Crystal & Space group & Case & Functional & Remark & Result \\
\hline
hexagonal VSi2 & No. 180 & isolated 0.41 nm thick (10-11) slab, 9-atomic-layer slab with two Si-terminated surfaces, each cleaved 0.60 Å above the underlying Si layer & PBEsol on rescaled r2SCAN geometries & not checked against measurements & excess energy with respect to bulk at 0 K with diamond-cubic silicon as the reference for surplus atoms 0.837 eV/atom; 0 K surface excess energy per nominal area with a diamond-cubic silicon reservoir for off-stoichiometric atoms 2.19 J m-2 \\
hexagonal Ti & No. 194 & freestanding [0001]-oriented nanowire, 1.07 nm in diameter,, periodic cell containing 24 atoms & PBEsol on rescaled r2SCAN geometries & not checked against measurements & excess energy with respect to bulk at 0 K 0.867 eV/atom; (E − E_bulk)/A at 0 K (A the nominal surface area) 2.19 J m-2 \\
cubic Ni & No. 225 & isolated 0.4 nm thick (111) slab, thickness of 2 atomic planes & r2SCAN on rescaled PBEsol geometries & not checked against measurements & excess energy with respect to bulk at 0 K 0.694 eV/atom; (E − E_bulk)/A at 0 K (A the nominal surface area) 2.12 J m-2 \\
hexagonal IrAl3 & No. 194 & freestanding [10-10]-oriented nanowire, 0.92 nm in diameter,, modeled as a periodic Al24Ir8 cell of 32 atoms & RPBE on rescaled r2SCAN geometries & not checked against measurements; partly reconstructed from the ideal cut & excess energy with respect to bulk at 0 K 0.617 eV/atom; (E − E_bulk)/A at 0 K (A the nominal surface area) 1.45 J m-2 \\
tetragonal Pt2Si & No. 139 & isolated 1.32 nm thick (101) slab, 12-atomic-layer slab, Pt-terminated on both sides, unrelaxed spacing of 0.82 Å to the subsurface Si layer & PBEsol on rescaled r2SCAN geometries & not checked against measurements & excess energy with respect to bulk at 0 K 0.220 eV/atom; (E − E_bulk)/A at 0 K (A the nominal surface area) 1.51 J m-2 \\
cubic TaN & No. 225 & freestanding [100]-oriented nanowire, 0.99 nm in diameter,, modeled as a periodic Ta16N16 cell of 32 atoms & RPBE on rescaled r2SCAN geometries & not checked against measurements & excess energy with respect to bulk at 0 K 0.280 eV/atom; (E − E_bulk)/A at 0 K (A the nominal surface area) 1.03 J m-2 \\
cubic RuSi & No. 221 & freestanding [111]-oriented nanowire, 0.87 nm in diameter,, modeled as a periodic Ru12Si12 cell of 24 atoms & PBEsol on rescaled r2SCAN geometries & not checked against measurements & excess energy with respect to bulk at 0 K 0.865 eV/atom; (E − E_bulk)/A at 0 K (A the nominal surface area) 2.43 J m-2 \\
orthorhombic AlCu3 & No. 59 & freestanding [100]-oriented nanowire, 0.63 nm in diameter,, 11 atoms per axial period (Al3Cu8), setting with b longer than a & RPBE on rescaled r2SCAN geometries & not checked against measurements & energy ΔE above the bulk crystal at T = 0 K with Al metal as the reservoir for atoms in excess of stoichiometry 0.716 eV/atom; nominal-area surface energy γ (0 K, excess atoms at the chemical potential of bulk Al metal) 1.44 J m-2 \\
cubic Al2Au & No. 225 & freestanding [100]-oriented nanowire, 0.83 nm in diameter,, modeled as a periodic Al12Au6 cell of 18 atoms & PBEsol on rescaled r2SCAN geometries & not checked against measurements & excess energy with respect to bulk at 0 K 0.825 eV/atom; (E − E_bulk)/A at 0 K (A the nominal surface area) 1.52 J m-2 \\
cubic AlOs & No. 221 & isolated 0.43 nm thick (111) slab, 5-layer slab, Al-terminated on both sides & DFT (r2SCAN) & not checked against measurements; magnetic here, unlike the bulk, perhaps spuriously & energy ΔE above the bulk crystal at T = 0 K with Al metal as the reservoir for atoms in excess of stoichiometry 0.875 eV/atom; nominal-area surface energy γ (0 K, excess atoms at the chemical potential of bulk Al metal) 2.25 J m-2 \\
orthorhombic IrSi & No. 62 & freestanding [001]-oriented nanowire, 0.86 nm in diameter,, modeled as a periodic Ir13Si13 cell of 26 atoms & RPBE on rescaled r2SCAN geometries & not checked against measurements & excess energy with respect to bulk at 0 K 0.791 eV/atom; (E − E_bulk)/A at 0 K (A the nominal surface area) 1.90 J m-2 \\
tetragonal Al3Os2 & No. 139 & isolated 1.32 nm thick (110) slab, thickness of 6 atomic planes & DFT (r2SCAN) & not checked against measurements & excess energy with respect to bulk at 0 K 0.307 eV/atom; (E − E_bulk)/A at 0 K (A the nominal surface area) 2.37 J m-2 \\